Simulation summary

amorphous Al₂O₃ film surface carrying 7.2 fluorine atoms per nm², reaction AlI* + F* + SiI4(g) → AlI2* + SiFI3(g) at a top Al atom (originally bonded to 2 O and 2 F), 1.11 nm² cell
functional: RPBE//r2SCAN+rVV10
remark: not checked against measurements; a state may be metastable; one patch of a glass that a learned potential made; the surface is metastable, as it has a lower form
ligand uptake energy (negative = exothermic): -0.02 eV

bare bixbyite In2O3(111), reaction In* + Hacac(g) → In(acac)* + H* (on O) at a top In atom (originally bonded to 5 O), 1.78 nm² cell
functional: HSE06-D3(BJ)//r2SCAN+rVV10
remark: not checked against measurements; a state may be metastable
ligand uptake energy (negative = exothermic): -2.15 eV

HfF4(100) with one added HfF4 unit, reaction Hf* + F* + SiI4(g) → HfI* + SiFI3(g) at the added Hf atom (originally bonded to 6 F), 1.52 nm² cell
functional: r2SCAN+rVV10
remark: not checked against measurements
ligand uptake energy (negative = exothermic): -0.18 eV

GaF3(01-12) at its fivefold site, reaction Ga(CH3)* + F* + CH4(g) → Ga(CH3)2* + HF(g) at a top Ga atom (originally bonded to 5 F), 2.01 nm² cell
functional: ωB97M-V//r2SCAN+rVV10
remark: not checked against measurements; a state may be metastable
ligand uptake energy (negative = exothermic): 1.89 eV